Simulation summary

Formula, Symmetry, Method, Remark, Result
SrCu8As4, I4/m, r²SCAN, -, real relative permittivity (n² − k²) at 633 nm 7.4; imaginary permittivity ε″ at 633 nm 14
LaGeI, P-3m1, HSE06, -, theoretical bandgap energy 0.00 eV
SrNi2Pt, R-3m, r²SCAN, -, Im ε_inter at ħω = 3 eV 8.9; Im ε_inter at ħω = 5 eV 5.6
Ba3RhAg, P21/m, r²SCAN, -, "mean ε2 over 800–2500 nm (interband only, no Drude term) 19"
C17H11Cl2N3O, P-1, r²SCAN+rVV10, -, effective mass of electrons 4.90 m0
Ta4Rh5As5, I-4, r²SCAN, -, ΔHf -0.59 eV atom⁻¹
Nb2V3As2, C2/m, r²SCAN, -, Nb 4d partial density of states at the Fermi level per eV per Nb atom 0.46; V 3d partial density of states at the Fermi level per eV per V atom 0.95; As 4s partial density of states at the Fermi level per eV per As atom 0.008; As 4p partial density of states at the Fermi level per eV per As atom 0.065
C14H17NO, P-1, r²SCAN+rVV10, -, 2p-projected electron count per C site in the occupied bands 2.9; barycentre of the filled part of the C 2p band referenced to the valence band edge Ev -4.75 eV; 1s-projected electron count per H site in the occupied bands 0.7; barycentre of the filled part of the H 1s band referenced to the valence band edge Ev -5.25 eV; 2p-projected electron count per O site in the occupied bands 4.5; barycentre of the filled part of the O 2p band referenced to the valence band edge Ev -4.71 eV
Ca7Pd2Au2, Imm2, r²SCAN, "metallic, and in good metals electrons carry most of the heat", Pugh ratio (K/G) 2.51; P-wave velocity VP 3.58 km s⁻¹; speed of sound (transverse waves) 1.83 km s⁻¹; average sound velocity 2.05 km s⁻¹; TD 201 K; minimum lattice thermal conductivity κ_min 0.44 W/mK
Rb4Y3SbS8, R-3m, r²SCAN+rVV10 shifted to the HSE06 gap, -, direct absorption edge (α = 1 μm⁻¹) 3.06 eV; theoretical E_onset − Eg 0.41 eV; direct absorption edge (α = 10 μm⁻¹) 3.28 eV; absorption coefficient at 589 nm from direct transitions 0.00 per μm; η_max of an ideal 0.5 μm thick solar cell (direct transitions only) 3.3 %
Ta2AuZn, Cmm2, r²SCAN, -, product of resistivity and electron mean free path along the least favourable axis 16.9 ×10⁻¹⁶ Ω m²
La8Y2In, C2/m, r²SCAN, -, ΔHf -0.11 eV atom⁻¹
InVBr2F, P4/mmm, r²SCAN+U, -, energy offset ΔE to the next same-spin valence band 0.00 eV
TiFeGe2, P4/nmm, r²SCAN, -, volume per atom 14.9 Å³ per atom
VFe4Ga3, Fmmm, r²SCAN, -, electric field gradient Vzz at V 0.98 ×10²¹ V/m²; (Vxx − Vyy)/Vzz at the V site 0.40; absolute value of the nuclear quadrupole coupling constant of vanadium 1.23 MHz; highest V NQR frequency 0.259 MHz; electric field gradient Vzz at Fe -2.80 ×10²¹ V/m²; (Vxx − Vyy)/Vzz at the Fe site 0.60
Tl2Ag2CdF6, C2/m, r²SCAN, -, mh* (6° from a) 0.84 m0; hole mass along the b-axis 5.9 m0; hole effective mass mh* at 6° from the (001) normal 7.1 m0
NaCu6Se4, R-3m, r²SCAN, -, "bare plasma frequency ωpl 2.04 eV; rms electron group velocity at EF 2.85 ×10⁵ m/s; electrical resistivity times electron MFP 35.8 ×10⁻¹⁶ Ω m²; plasma frequency along the direction where it is lowest 0.61 eV; ωp,max 2.46 eV; product of resistivity and electron mean free path along the most favourable axis 24.8 ×10⁻¹⁶ Ω m²"
Sr2ScAsO6, Fm-3m, HSE06, -, theoretical Eg (direct) 5.33 eV; bandgap calculated with spin–orbit coupling (SOC) 5.25 eV
C12H6Li2O4, P21/c, r²SCAN+rVV10, -, effective mass of electrons 3.00 m0
LiPdF3, Immm, r²SCAN, -, energy above hull (E_hull) 66 meV per atom; cohesive energy Ec 3.71 eV atom⁻¹; density 4.59 g/cm^3
Ba4Au3Bi, I4/mmm, r²SCAN, -, Ba 5d partial density of states at the Fermi level per eV per Ba atom 0.81; Au 5d partial density of states at the Fermi level per eV per Au atom 0.039; Bi 6s partial density of states at the Fermi level per eV per Bi atom 0.021; Bi 6p partial density of states at the Fermi level per eV per Bi atom 0.39
MnNi4Ga, C2/m, r²SCAN, -, maximum integrated spin magnetization within an atomic sphere 3.49 μB
K3Ag4F12, Im-3, r²SCAN, -, 400–700 nm absorption cross section per volume of a sphere in water in the small-particle limit 57 μm²/μm³; 700–1350 nm absorption cross section per volume of a sphere in water in the small-particle limit 22 μm²/μm³
Ba2Sn, Fm-3m, r²SCAN, -, volume per atom 49.8 Å³ per atom
GaV2O6, Cm, r²SCAN+U, -, 2p-projected electron count per O site in the occupied bands 4.8; barycentre of the filled part of the O 2p band referenced to the valence band edge Ev -4.43 eV
Ag3Cr(NH3)6(CN)6·2H2O, P-1, r²SCAN+rVV10, -, magnetization 0.076 T
Sr2Mg4AgAu3, P-4m2, r²SCAN, -, "visible light transmittance of a 10 nm film 37 %; hyperbolic window width 0.00 eV; mean ε2 over 800–2500 nm (interband only, no Drude term) 43"
Ag3InGa2, Pmmn, r²SCAN, -, electric field gradient Vzz at In -11.2 ×10²¹ V/m²; (Vxx − Vyy)/Vzz at the In site 0.33; absolute value of the nuclear quadrupole coupling constant of indium 209 MHz; highest In NQR frequency 34.6 MHz; electric field gradient Vzz at Ga -5.10 ×10²¹ V/m²; (Vxx − Vyy)/Vzz at the Ga site 0.69
AgInCl4, P-42c, r²SCAN+rVV10, -, electric field gradient Vzz at Ag -2.87 ×10²¹ V/m²; (Vxx − Vyy)/Vzz at the Ag site 0.00; electric field gradient Vzz at In 2.56 ×10²¹ V/m²; (Vxx − Vyy)/Vzz at the In site 0.52; absolute value of the nuclear quadrupole coupling constant of indium 47.8 MHz; highest In NQR frequency 7.79 MHz
ordered Cs0.2Rb0.8I, R-3m, r²SCAN+rVV10, -, hydrostatic pressure coefficient of the energy gap 192 meV/GPa; theoretical ∂Eg/∂(ln V) -2.36 eV; theoretical derivative of the smallest direct gap with respect to ln V -2.36 eV; K 12.3 GPa
HfNb2Pd, P4mm, r²SCAN, -, bandgap calculated with spin–orbit coupling (SOC) 0.00 eV
Ba2Ag4Zn3Ga, P-4m2, r²SCAN, -, bare conduction-electron plasma energy Ep 3.94 eV; lowest unscreened intraband plasma energy over electric-field directions 3.27 eV; energy of the lowest-lying plasmon 8.36 eV; −Re(ε)/Im(ε) at a wavelength of 633 nm 0.76; solar absorptivity of the opaque material 28 %; visible light transmittance of a 10 nm film 29 %